First-principles data

Within one-shot HSE06 on r²SCAN+rVV10 orbitals and geometries, a slab model of the orthorhombic Pbcn ZrO2 (111) surface (free-standing, 5 cation layers) (HF adsorbed on both surfaces at 1 per 48 Å² each, indexed to lattice parameters 5.0, 5.6 and 5.2 Å) (remark: not checked against measurements; the Pbcn crystal isn't quite a minimum; it may have no barrier to the lower form; sensitive to the arrangement of H; only metastable; the k-mesh can miss a band edge) is found to have an EA (bulk band edge, higher-vacuum-level surface) of 2.27 eV and a depth of the bulk conduction band minimum below vacuum on the lower-vacuum-level side of 1.72 eV.
a free-standing (011) film of 8 cation layers cut from polar orthorhombic (Pca21) Hf0.5Zr0.5O2 (polar axis c, Hf and Zr in alternate planes, with 1 × (O replaced by NH) on each face per 37 Å² cell) was studied in one-shot HSE06 on r²SCAN+rVV10 orbitals and geometries (remark: not checked against measurements; it may have no barrier to the lower form; sensitive to the arrangement of H; only metastable; the k-mesh can miss a band edge), where its Eea relative to the bulk conduction-band edge (positively polarised face) equals 0.55 eV and its Eea relative to the bulk conduction-band edge (negatively polarised face) equals 1.68 eV.
a free-standing α-PbO2-type (Pbcn) SnO2(001) slab with 10 cation layers (bare slab, Miller indices for a 4.7 × 5.7 × 5.2 Å cell) was studied in one-shot HSE06 on r²SCAN+rVV10 orbitals and geometries (remark: not checked against measurements; the k-mesh can miss a band edge), where its EA (bulk band edge, mean of both faces) equals 5.96 eV.